DFT results

With r²SCAN, we obtain for a Zn atom (bonded to 4 O; 4.00 Å from the defect) at interstitial H (charge -1; as H on metal; nearest metals Ga at 1.6 Å, Zn at 2.3 Å, Zn at 2.5 Å, In at 3.1 Å and Ga at 3.1 Å) in melt-quenched amorphous InGaZnO4 (quench rate 270 K/ps) (remark: not checked against measurements; a learned potential made the glass; usually not the lowest form at this charge; without the cell's charged background, about 0.2 eV higher per unit of positive charge; with the core hole its sign may differ) an initial-state Zn 1s binding energy relative to the average for zinc in the defect-free film of 0.09 eV and an initial-state chemical shift of the Zn 1s XPS binding energy from the same atom's defect-free value of -0.18 eV.